the reactant complex of the gas-phase ligand exchange InH2F + BH3 → InH3 + BH2F (singlet) was studied in PBE0-D3(BJ)//ωB97X-D3(BJ) (remark: not checked against measurements), where its enthalpy at 298 K relative to the separated reactants equals -126.0 kJ/mol.

Within PW6B95-D3(BJ)//ωB97X-D3(BJ), the reactant complex of the gas-phase protolysis Al(CH3)(OH)Cl + H2O → Al(OH)2Cl + CH4 (singlet) (remark: not checked against measurements) is found to have an enthalpy at 298 K relative to the separated reactants of -85.6 kJ/mol.

Within r2SCAN-D4//ωB97X-D3(BJ), the reactant complex of the gas-phase ligand exchange SiBr4 + Al(C2H5)3 → SiBr3CH2CH3 + Al(C2H5)2Br (singlet) (remark: not checked against measurements) is found to have an enthalpy at 298 K relative to the separated reactants of -21.1 kJ/mol.

the reactant complex of the gas-phase abstraction Rh(acac)(cod) + CH3 → Rh(cyclo[CH2CH2CHCHCH2CHCHCH])(acac) + CH4 (doublet; acac: acetylacetonate, cod: 1,5-cyclooctadiene) was studied in ωB97M-V//ωB97X-D3(BJ) (remark: not checked against measurements), where its enthalpy at 298 K relative to the separated reactants equals -39.1 kJ/mol.